First-principles data

Calculations on MgIn14TcO24 in P1 with DFT-HSE06 yield a calculated minimum vertical gap between the valence and conduction bands of 2.18 eV. With DFT-PBEsol, we obtain for Cr₅Si in Cmmm a G-modulus of 144 GPa and a Young's modulus of 367 GPa.